Calculated properties

We ran HSE06+SOC on valence-band holes in Cr1 La6 O12 (space group R3̄) (remark: The holes are so heavy that they may hop rather than move in bands, which the calculation assumes) and found that its maximum PF/τ at 300 K is 14 ×10¹⁰ W/(m K² s), its maximum PF/τ at 600 K is 15 ×10¹⁰ W/(m K² s) and its maximum PF/τ at 900 K is 15 ×10¹⁰ W/(m K² s).

When the gallium self-interstitial in Ga1 Mg2 N4 P1 (space group Pmn2₁) is calculated with r²SCAN with HSE06 band edges, the (+3/+1) transition level above the valence band is 2.13 eV and the (+3/+1) transition level below the conduction band is 1.92 eV.